Simulation summary

crystal  symmetry  system  theory  remark  result
Ba4CrCuF12  C2/m  -  PET-OMat-S (machine-learned potential)  -  highest phonon frequency at q = 0 for the cell used in the calculation 548.2 cm-1
Y4Sb3Bi  Pm-3m  neutral Bi interstitial, 32-atom cell, from the pure elements  DFT (PBEsol)  -  formation enthalpy 4.19 eV
Zr3ZnN (zirconium zinc nitride)  Cmcm, #63  (110) facet, slab thickness = 6.4 Å  r2SCAN meta-GGA  -  work function 3.25 eV
Sn2Cr3Se8 (tin chromium selenide)  C2/m, #12  neutral tin vacancy defect (Vac_Sn), 26-atom supercell  r2SCAN+rVV10  -  density of states within about 0.4 eV of the Fermi energy 0.273 states/eV per atom; spin polarization around the Fermi energy 40.54 %; total magnetization of the cell 15.31 μ_B; maximum local spin moment 3.259 μ_B
In2AlSb3 (indium aluminum antimonide)  Imm2, #44  (010) facet, slab thickness = 13.6 Å  DFT (PBEsol)  -  γ_surf 0.45 J m-2
In5GaSb6 (indium gallium antimonide)  P2, #3  neutral antimony vacancy defect (Vac_Sb) (next to 4 In), relative to the pure elements, supercell of 24 atoms  HSE06 hybrid DFT  doubtful: it includes the strain energy of another functional's geometry  formation enthalpy 2.74 eV
KSrRhH6  F-43m  (110) surface, 5.4 Å film  HSE06 hybrid DFT  -  calculated E_gap 4.53 eV
β-MoB2  R-3m  Ga substituting for Mo, 1 in 8  r2SCAN meta-GGA  -  density of states within about 0.4 eV of the Fermi energy 0.224 states/eV per atom
ordered Zr0.5Ti0.5Se2  C2/m, #12  free-standing 2D crystal, layer number N = 1  mBEEF  -  electron affinity (EA) 5.58 eV
V5B2P  I4/mcm, #140  neutral phosphorus vacancy defect (Va_P), relative to the pure elements, supercell of 32 atoms  vdW-DF-cx  doubtful: it includes the strain energy of another functional's geometry  formation enthalpy 6.20 eV
In2Ga2N3As(010) surface  Cm, #8  slab thickness = 3.4 Å  HSE06 hybrid DFT  -  calculated E_gap 2.67 eV
Ni2Ge (nickel germanide)  P-62m, #189  neutral nickel vacancy defect (Vac_Ni) (12-fold site), supercell of 27 atoms, under germanium-rich conditions  DFT-LDA  doubtful: it includes the strain energy of another functional's geometry  formation enthalpy 0.40 eV
Mg3S2Se  Immm  (010) surface, 13.2 Å film  r2SCAN+D4  -  ionization energy 5.30 eV
Ba2MgP2 (barium magnesium phosphide)  Cmc21, #36  (100) facet, slab thickness = 6.6 Å  HSE06 hybrid DFT  -  γ_surf 0.89 J m-2
HfZrSbAs  P-3m1, #164  zinc incorporated on the arsenic sublattice (Zn_As) (next to 6 Zr), site fraction 1/8  r2SCAN meta-GGA  -  a 3.913 Å; length of lattice vector c 13.30 Å; average nearest-neighbor distance at the 6-coordinate dopant site 2.696 Å; relative variation of the volume per atom 0.073 %
Ti2PdIn intermetallic  P4/mmm, #123  neutral carbon interstitial defect (C_i), 32-atom supercell  DFT (PBEsol)  doubtful: the average over energy may be far from the value at the Fermi level itself, and can even change the other way  density of states within about 0.4 eV of the Fermi energy 1.082 states/eV per atom
Ba2NF(10-10) surface  R-3m, #166  slab thickness = 5.7 Å  DFT-LDA  -  calculated E_gap 0.00 eV
Pb4SeS2  C2/m  -  r2SCAN meta-GGA  -  heat of formation -0.44 eV per atom
SrPtO3 (strontium platinum oxide)  R-3, #148  (11-20) facet, slab thickness = 5.5 Å  r2SCAN+D3(BJ)  -  calculated E_gap 0.00 eV
TaV5C4 (tantalum vanadium carbide)  -  (100) surface slab, thickness ≈ 12 Å, indices referred to the ordered cell, W substituted for the outermost V  DFT (PBEsol)  -  mean distance to the closest neighbouring atom 2.036 Å; z_max − z_min of the atomic positions 10.80 Å; distance from a substituted site to the nearest host atom in the film 2.009 Å
TiTe2 (titanium telluride)  P63mc, #186  bismuth incorporated on the tellurium sublattice (Bi_Te) (site 1 of 2), site fraction 1/16  r2SCAN+D3(BJ)  -  substitutional energy 1.39 eV
RuNi3Cu2 intermetallic  P3m1, #156  -  PET-OMat-S (machine-learned potential)  -  heat of formation 0.10 eV per atom
NdAsO4(001) surface  I41/a, #88  slab thickness = 8.6 Å  DFT (PBEsol)  -  work function 5.56 eV
La2Zn5Al3 intermetallic  C222, #21  silicon incorporated on the aluminum sublattice (Si_Al) (5-fold site), site fraction 1/9  DFT (PBEsol)  -  density of states within about 0.4 eV of the Fermi energy 0.417 states/eV per atom